With r2SCAN, we obtain for Ti2CdC (P63/mmc) a crystal elongation from the Wulff construction of 1, a flatness of the equilibrium crystal shape of 1.08, a fractional area of the dominant set of symmetry-equivalent faces on the Wulff polyhedron of 29.1 %, a mean specific surface energy of the Wulff polyhedron of 1.84 J m⁻², a formation energy of a 5-nanometer particle of -0.406 eV atom⁻¹ and an ECS sphericity of 0.93.